Computed values

DFT-LDA gives ordered Zr₀.₅Ti₀.₅S₁.₅Se₀.₅ in Cm a density of electronic states g(E) within roughly 0.4 eV on either side of the Fermi level of 0.228 states/eV per atom. rev-vdW-DF2 predicts that VZr₂Pt₂S₁₀ in P-3m1 has a formation energy per atom of -1.04 eV/atom. mBEEF predicts that TaAs in Cmcm has a density of electronic states g(E) within roughly 0.4 eV on either side of the Fermi level of 0.467 states/eV per atom. r2SCAN+rVV10 predicts that Si₉C₇ in R3m (under 2 GPa) has a volume change of -1.698 %. SCAN gives BaVNiP₂ in I-4m2 (biaxial ε∥ = -2%, (001) plane) a computed band gap Eg of 0.00 eV. PBEsol+D3 gives ZnO in R3m (biaxial ε∥ = -1%, (10-10) plane) a directionally averaged hole effective mass (harmonic mean) of 0.480 mₑ. As measured, unstrained ZnO (P63mc) has a hole mass of 0.59 m_e (overall value). HSE06 hybrid DFT predicts that MnRu₂Ga in R-3m ((10-10) plane strained biaxially by +1.5%, remaining dimensions unchanged) has a computed band gap Eg of 0.00 eV. SOGGA predicts that TaMoNiAl in F-43m (+0.75% uniaxial strain along [001]) has an average volume per atom of 14.4 Å³ per atom.